DFT results

Ru2NbGa in Fm-3m, temperature: 300 by Boltzmann equation in PET-MAD, on a structure that the potential relaxed and DFT didn't → MLIP-BTE fraction of phonon thermal conductivity arising from intermode tunneling at room temperature 0.56 %, fraction of the scattering of heat-carrying phonons arising from four-phonon (4ph) processes at room temperature in a Boltzmann transport calculation with a machine learning interatomic potential (MLIP) 15.1 %, phonon MFP at 50% of cumulative κ$_{L}$ at room temperature from the Boltzmann transport equation with an MLIP 32.8 nm, phonon thermal conductivity along a at room temperature from the BTE with MLIP force constants 26.92 W/(m·K), BTE-calculated LTC along the b axis at room temperature using a machine-learning force field (MLFF) 26.92 W/(m·K), lattice thermal conductivity along the c axis at room temperature (BTE, MLIP) 26.92 W/(m·K)